{"formula": "layered hexagonal phase of AlN containing zinc at 4.17% and silicon at 4.17% of the cation sites, constrained to stay flat", "case": "stress-free, one quasi-random Al44Zn2Si2N48 cell", "xc": "r2SCAN+rVV10", "average Bader charge per Al atom [e]": 2.53, "average Bader charge per Zn atom [e]": 1.16, "average Bader charge per Si atom [e]": 3.16, "average Bader charge per N atom [e]": -2.50}
{"formula": "(Mg, Hf)-codoped w-AlN with Mg on 16.7% and Hf on 16.7% of cation sites", "case": "(0001) film at +2% biaxial strain, one quasi-random Al32Mg8Hf8N48 cell", "xc": "r2SCAN+rVV10", "average Bader charge per Al atom [e]": 2.49, "average Bader charge per Mg atom [e]": 1.70, "average Bader charge per Hf atom [e]": 2.34, "average Bader charge per N atom [e]": -2.33}
{"formula": "(In, Gd)-codoped w-AlN with In on 16.7% and Gd on 16.7% of cation sites", "case": "stress-free, one quasi-random Al32In8Gd8N48 cell", "xc": "r2SCAN+rVV10", "average Bader charge per Al atom [e]": 2.49, "average Bader charge per In atom [e]": 1.51, "average Bader charge per Gd atom [e]": 1.87, "average Bader charge per N atom [e]": -2.22}
{"formula": "zinc-blende-type AlN alloyed with In at a cation fraction of 16.7%", "case": "stress-free, one quasi-random Al40In8N48 cell", "xc": "r2SCAN+rVV10", "average Bader charge per Al atom [e]": 2.49, "average Bader charge per In atom [e]": 1.52, "average Bader charge per N atom [e]": -2.33}
{"formula": "monoclinic (P21/c) Hf0.5Zr0.5O2 with Al on 6.25% of the cation sites, Ge on 3.12% of the cation sites and compensating vacancies on 1.56% of the O sites", "case": "stress-free, one quasi-random Zr15Hf14Al2GeO63 cell", "xc": "r2SCAN+rVV10", "average Bader charge per Al atom [e]": 2.59, "average Bader charge per Hf atom [e]": 2.72, "average Bader charge per Zr atom [e]": 2.68, "average Bader charge per Ge atom [e]": 2.54, "average Bader charge per O atom [e]": -1.36}
{"formula": "P42/nmc-phase HfO2 whose cation sites are 12.5% Al and whose O sites are 3.12% vacant, the vacancies compensating the dopant", "case": "clamped to the polar phase's (111) plane at -2% biaxial strain, in its own lowest orientation, one quasi-random Hf28Al4O62 cell", "xc": "r2SCAN+rVV10", "remark": "the tetragonal cell is distorted, and is tetragonal only on average", "average Bader charge per Al atom [e]": 2.58, "average Bader charge per Hf atom [e]": 2.73, "average Bader charge per O atom [e]": -1.40}
{"formula": "zinc-blende-type Al0.83Sc0.17N alloyed with In at a cation fraction of 16.7%", "case": "stress-free, one quasi-random Al32Sc8In8N48 cell", "xc": "r2SCAN+rVV10", "average Bader charge per Al atom [e]": 2.49, "average Bader charge per Sc atom [e]": 1.87, "average Bader charge per In atom [e]": 1.50, "average Bader charge per N atom [e]": -2.22}
{"formula": "m-phase Hf0.5Zr0.5O2 (P21/c) containing aluminum at 12.5% and niobium at 12.5% of all cations", "case": "stress-free, one quasi-random Hf12Zr12Al4Nb4O64 cell", "xc": "r2SCAN+rVV10", "average Bader charge per Al atom [e]": 2.60, "average Bader charge per Hf atom [e]": 2.72, "average Bader charge per Zr atom [e]": 2.68, "average Bader charge per Nb atom [e]": 2.88, "average Bader charge per O atom [e]": -1.35}